SrCoRhO6 (P1) by r²SCAN+U and HSE06 (remark: signs depend on the cell's orientation) -> d11 coefficient 2.5 pC/N, d12 coefficient -2.2 pC/N, d13 coefficient -1.4 pC/N, d14 coefficient -5.0 pC/N, d15 coefficient -2.7 pC/N, d16 coefficient 0.8 pC/N
cubic potassium tin antimonide (K8SnSb4) (Fd-3m) by r²SCAN+rVV10 -> phonon free energy at 50 K 17 meV per atom, phonon free energy at 100 K 9 meV per atom, phonon free energy at 200 K -21 meV per atom, phonon free energy at 298 K -64 meV per atom, phonon free energy at 600 K -238 meV per atom, phonon free energy at 1000 K -529 meV per atom